{"formula": "YPd4AuAl2", "sg": "I4/mmm, No. 139", "xc": "r²SCAN", "magnetization M [μB per atom]": 0.00}
{"formula": "CuAuO2", "sg": "C2/m", "xc": "PBE", "magnetization M [μB per atom]": 0.06}
{"formula": "ZrIrSi", "sg": "P-62m, No. 189", "xc": "r²SCAN", "magnetization M [μB per atom]": 0.00}
{"formula": "Na2CuTaSe4", "sg": "P-42m, No. 111", "xc": "HSE06", "magnetization M [μB per atom]": 0.00}
{"formula": "Zn2Ni3O6", "sg": "C2/m, No. 12", "xc": "r2SCAN+rVV10", "magnetization M [μB per atom]": 0.36}
{"formula": "K2LiCoBr6", "sg": "P-3m1, No. 164", "xc": "r2SCAN+rVV10", "magnetization M [μB per atom]": 0.00}
{"formula": "ordered Ba0.25Ca0.75O", "sg": "Pm-3m, No. 221", "xc": "r²SCAN", "magnetization M [μB per atom]": 0.00}
{"formula": "PbCo2(HPO3)3", "sg": "R3m, No. 160", "xc": "r2SCAN+U", "magnetization M [μB per atom]": 0.00}